Computed values

Within r2SCAN meta-GGA, the (001) surface of Na2Li2HfO4 (space group C2/m) (6.1 Å film) (remark: doubtful: two programs disagree under PBEsol) is found to have an electron affinity of 0.86 eV.